Calculated properties

compound; symmetry; case; method; remark; result
supported Ni_6 cluster on θ-TaN(0001) terminated by a complete NH layer at the next N positions; -; lowest form found, unreacted with the surface; r2SCAN+rVV10; "this method missed its lab check; a lower flat form between the capping groups may have been missed; a larger cell may hold a lower, longer shape; rests on an intact structure that is metastable against reacting with the surface; the program warned about an electronic state; the slab's magnetism may be an artefact; a cluster changed between flat and heaped in this method; an idealized termination"; ΔE of fission into supported clusters of size 3 and 3 -1.20 eV
YF3(010) with one added YF3 unit; -; reaction Y* + F* + Sn(acac)2(g) → Y(acac)* + SnF(acac)(g) at the added Y atom (originally bonded to 6 F), 1.66 nm² cell; r2SCAN+rVV10; not checked against measurements; ligand uptake energy (negative = exothermic) -0.70 eV
bare rutile SnO2(110); -; ordered monolayer of C6H6O (R-OH → RO* + H*, R = phenyl, H* on a surface anion), 2.33 molecules per nm², 1 per cell; r2SCAN+rVV10 on rev-vdW-DF2 geometries; "not checked against measurements; sensitive to the slab's thickness"; reaction energy per molecule relative to the uncoated surface and gas-phase molecules (negative = favorable) -2.55 eV
tetragonal SrTiO3; I4/mcm; Ag on Ti's site, charge -1, spin 1, about C1 symmetry, nucleus: Ag with 6 O at 2.07 to 2.09 Å, part of the defect and with the most spin; PBEsol on HSE06 geometries; some of the distortion may be the host's own; ∫(ρ↑ − ρ↓) dV over the atom's Voronoi cell 0.763 electrons
H/Si(100)-(2×1) with H-Si-Si-H dimers; -; "etch step F2(g) → F (on a further Si) + F (on the site's neighbour Si), with none of the surface's bonds parted (the first reaction of F2 near the Si-Si back bond of (*Si)2(*SiH)SiH; doped with P; P in place of a subsurface Si, two bonds from the site), 1.18 nm² cell"; HSE06-D3(BJ)//r2SCAN+rVV10; "not checked against measurements; a state is metallic, and so sensitive to the k-mesh; for very heavy doping, and the dopant's effect is uncertain by about 0.1 eV; its electronic state is in doubt"; reaction energy from separated reactants to product -4.88 eV
Cl_O in low-density a-InGaZnO4 (5.53 g/cm³); -; mean over sites; DD-PBE0; "a learned potential made the glass; not checked against measurements; a lower hop is often missed; one hop doesn't show how mobile it is; the sites that gave a value needn't be typical"; minimum migration barrier for a single Cl hop in the +1 charge state 0.99 eV
gas-phase dissociation YCp2(SH)⁻ → YCp(SH) + Cp⁻; -; -; ωB97M-V//ωB97X-D3(BJ); not checked against measurements; energy change on dissociation at 0 K 3.28 eV
one Ga atom replacing one Al atom 2.9 Å under the Al-terminated (100) face of NiAl; -; -; BEEF-vdW on rescaled rev-vdW-DF2 geometries; "the same calculation in rev-vdW-DF2 missed its lab check on pure metals; the clean slab may be magnetic"; substitution energy of Ga for Al (Ga referenced to gas-phase GaH3 minus 3/2 H2, Al to solid Al) -0.74 eV
alpha-Al2O3; -; Mg atom occupying an Al lattice site (MgAl), net spin 2 μB at charge +1 and 1 μB at charge 0; DD-r2SCAN; such values missed their lab check; "1D effective phonon energy ħΩ, charge +1, +1/0 CCD 54 meV; ΔE_rel at q = 0, initial geometry q = +1 1.88 eV; Huang–Rhys factor on the q = 0 potential energy surface, starting from the q = +1 structure 28; 1D effective phonon energy ħΩ, charge 0, +1/0 CCD 61 meV; PL band width W(0 K) for electron capture by the +1 state 0.82 eV"
GaN(0001), with three F for every four top Ga atoms, after replacing 1.9 N per nm² by 3 F each; -; 1.05 nm² cell; r2SCAN+rVV10; "from a provisional projection; the polar slab has an unscreened field"; "avg. ICOHP of intact Ga–F/Ga–N back bonds, before modification, surface Ga binding 1 added F -5.16 eV; mean ICOHP of the retained back-bonds between surface Ga bound to 1 newly introduced F and its F and N neighbours, following modification -4.87 eV"
an N vacancy near the interface of pseudomorphic Al0.5Ga0.5N on GaN(0001); -; 3.6 Å into the GaN from interface 2, the N face, (000-1), of GaN against Al0.5Ga0.5N, at a site bonded to 4 Ga; HSE06; "one site in one model; a metastable level; this method missed its lab check"; "vertical CTL from q = +3 to q = +2 with respect to the GaN VBM 1.51 eV; lattice relaxation energy following the vertical +3 → +2 transition 0.97 eV; vertical CTL from q = +2 to q = +3 with respect to the GaN VBM -0.35 eV; lattice relaxation energy following the vertical +2 → +3 transition 0.90 eV; ΔQ between the relaxed geometries of charge states +3 and +2 4.0 amu^½ Å"
a Si vacancy near the interface of ZrO2/SiO2 on Si(001); -; 1.7 Å into the Si from interface 1, the upper (001) face of Si against SiO2, at a site bonded to 4 Si; r²SCAN; "one site in one model; a nearby site is lower; a lower state of another sort isn't counted; the defect moves or rebonds away from this site; includes a wider rearrangement of the stack; the same calculation in HSE06 missed its lab check"; +1/0 CTL with respect to the VBM of Si 0.04 eV
polar orthorhombic Hf0.5Zr0.5O2(001) thin film (space group Pca2_1) with silicon-terminated CoSi2(001) top and bottom electrodes shorted together; -; 8 cation planes thick, ordered alloy, fluorite-type CoSi2 strained to fit the film, abrupt single-domain model, polarization counted from cubic fluorite, with 1/2 O removed and 1/2 F added for each outermost cation at its top interface, polarized toward the top interface; r2SCAN+rVV10; "not checked against measurements; the electrode is strained by up to 5.1%"; out-of-plane polarization ratio P_mid-film/P_bulk 105 %
amorphous In-Ga-Zn-O (In:Ga:Zn = 5:1:3); -; O atom (bonded to 2 In and 2 Zn at 1.97 to 2.16 Å), defect-free, quenched sample 5; r²SCAN; "such values missed their lab check; a learned potential made the glass"; "¹⁷O quadrupolar coupling constant C_Q -1.70 MHz; EFG tensor asymmetry 0.63"
β-Si3N4(0001) with 6.0 NH2 and 6.0 NH per nm²; -; "band of the symmetric N-H stretch of weakly hydrogen-bonded NH2 bonded to Hf and Si (the lower in wavenumber of 2 such; one mode per cell) at the reacting site after the step N-HfCl2(NH2)* + NH3 → N-HfCl(NH2)2* + HCl (earlier: HfCl4 binds at N-H and loses Cl as HCl, then NH3 replaces the grafted group's Cl with NH2, releasing HCl), 1.5 nm² cell"; r2SCAN+rVV10; "such values missed their lab check in r2SCAN+rVV10; the product may have lower forms"; "harmonic frequency ω 3388 cm-1; harmonic wavenumber after deuteration (H → D) 2457 cm-1"
hydroxylated (010) surface of β-Ga2O3 with OH densities of 5.8 nm⁻² (terminal) and 5.8 nm⁻² (bridging); -; "surface O atom (bonded to 2 Ga, and to Al of the adsorbate; 1.8 Å below the adsorbate-free surface's top heavy atom) beside the adsorbed product of the step O-H* + AlMe2(OiPr) → O-AlMe(OiPr)* + CH4, coverage 0.73 per nm²"; r2SCAN ΔSCF on r2SCAN+rVV10 geometries; "its lab check passed, but had no case like this; the product may have lower forms"; "O 1s core-level binding energy (CLBE, from the surface's pre-adsorption vacuum level, aligned to one measured peak) 535.67 eV; O 1s binding energy shift relative to the substrate peak -0.07 eV; O 1s XPS shift due to initial-state effects, measured from the substrate's own peak -0.45 eV; relaxation contribution to the O 1s chemical shift with respect to the substrate peak 0.38 eV"
AlN; -; Ge–Hf defect pair (GeAl–HfAl), charge +1, spin 1/2, about C1 symmetry, nucleus: Ge with 4 N at 1.91 to 1.94 Å, part of the defect and with the most spin; HSE06; "this charge is never the stable one; the isotropic part lacks core polarization"; "a_iso(⁷³Ge) -119 MHz; ⁷³Ge anisotropic hf coupling A_aniso (A∥ = A_iso + 2A_aniso) -9.15 MHz"
GaAs(110) with a single OH on each outermost Ga and a single H on each outermost As; -; recoil ejection of AsH from the surface, kick along the outward normal to the group AsH as a whole, which has 3 As-Ga bonds to the surface and whose As lies 2.08 Å below the highest atom, 1.35 nm² cell at 0 K, one trajectory after a recoil of 8.669 eV; r2SCAN molecular dynamics; -; "ΔPE at 11.8 fs 0.77 eV; ΔPE at 23.8 fs 2.21 eV; ΔPE at 35.8 fs 3.50 eV; ΔPE at 51.66 fs 3.85 eV; ΔPE at 69.79 fs 4.98 eV; ΔPE at 93.94 fs 6.07 eV"
MgSe8Zn7; F-43m; Sn atom occupying a Se lattice site (SnSe), an ordered alloy, on the 16e site with 4 Zn neighbours at a mean 2.47 Å; HSE06; the host's gap may be too narrow; "trap level Et − Ev (+4/+1) 0.48 eV; trap depth Ec − Et (+4/+1) 2.01 eV; trap level Et − Ev (+1/0) 1.24 eV; trap depth Ec − Et (+1/0) 1.25 eV; trap level Et − Ev (0/-1) 1.69 eV; trap depth Ec − Et (0/-1) 0.81 eV"
hydroxylated anatase TiO2(001), with 4.7 terminal OH per nm²; -; "reaction O-Ti(OMe)3* + H2O → O-Ti(OH)(OMe)2* + MeOH (co-reactant's ligand exchange; following O-H* + Ti(OMe)4 → O-Ti(OMe)3* + MeOH; the grafted Ti is bonded to one O and one OH of the surface), 1.28 nm² cell"; rev-vdW-DF2//r2SCAN+rVV10; "r2SCAN+rVV10 missed its lab check on barriers; a higher saddle may lie on the way; the barrier may be largely the molecule's release from another site; the saddle covers only a later part of the step"; "surface reaction barrier from the adsorbed reactant, E_act 0.70 eV; saddle-point energy relative to the separated reactants 0.05 eV; overall activation energy, largest rise from any state to a later one, with desorption included 1.15 eV"
monoclinic HfO2; P2_1/c; Mg–Si defect pair (MgHf–SiHf), charge -1, spin 1/2, about C1 symmetry, nucleus: Hf with 7 O at 2.00 to 2.26 Å, 2.2 Å from the atom with the most spin; DD-PBE0 on HSE06 geometries; this charge is never the stable one; ∫(ρ↑ − ρ↓) dV over the atom's Voronoi cell -0.015 electrons
4H-SiC:Pb (P63mc, 1.56% of C sites, [Pb] = 7.6×10²⁰ cm⁻³); -; periodic array of neutral dopants, site beside 4 Si (hexagonal), at the undoped r2SCAN lattice, site symmetry 3m, no spin-orbit coupling; HSE06 on r2SCAN geometries; "not checked against measurements; another form is close in energy, and other methods may prefer it"; "computed average position of the impurity-derived gap band with respect to the valence band top 1.01 eV; computed energy of the in-gap impurity band bottom with respect to the valence band edge 0.80 eV; computed in-gap impurity band top (VBM = 0) 1.33 eV; filling fraction of the dopant-induced band in the gap 100 %; degree of localisation on Pb of the impurity band in the gap 32 %; contribution of the atoms neighboring Pb to the in-gap impurity band 21 %"
unmodified rhodium (111); -; ordered monolayer of the sulfonic acid C8H18O3S (R-SO3H → RSO3* + ½ H2, R = octyl); BEEF-vdW on rev-vdW-DF2 geometries; this kind of calculation missed its lab check; grafting density σ with minimum energy per molecule (σ = 3.22, 4.02 or 4.6) 3.22 molecules/nm²
hexagonal La2O3; -; Al–Sr defect pair (AlLa–SrLa), charge 0, spin 1/2, about C1 symmetry, nucleus: O with 4 La at 2.38 to 2.47 Å, 2.91 Å from the atom with the most spin; HSE06; a lower, rearranged state exists; "¹⁷O A_iso -4.11 MHz; ¹⁷O anisotropic hfi parameter (A∥ − a)/2 -5.48 MHz; quadrupolar coupling constant χ of oxygen-17 -0.86 MHz; asymmetry parameter of the electric-field-gradient (EFG) tensor 0.10; ∫(ρ↑ − ρ↓) dV over the atom's Voronoi cell 0.030 electrons; atomic s spin population ρs (PAW sphere) 0.001 electrons"